Calculated properties

CsIn(TeO3)BrCl (P21/c) by DFT-r2SCAN → formation enthalpy -1.55 eV atom⁻¹
ZnI3 (C2) by r2SCANh → formation enthalpy -0.56 eV atom⁻¹